O$_{12}$Pm$_6$U in R$\bar{3}$ | r2SCAN | E(VB) − E(VB−1): 0.00 eV
Cd$_2$HgMg$_6$ in P$\bar{6}$2m | r2SCAN | Hg 5d orbital occupancy per atom: 9.9 | centre of gravity of the occupied Hg 5d states with respect to the Fermi energy: -8.22 eV | Cd 4d orbital occupancy per atom: 10 | centre of gravity of the occupied Cd 4d states with respect to the Fermi energy: -9.37 eV
Ag$_6$Ca$_5$La in Cmmm | r2SCAN | compression modulus: 43 GPa
Ag$_2$AlBS$_4$ in I$\bar{4}$ | GW (G₀W₀@r2SCAN) | calculated bandgap energy: 3.38 eV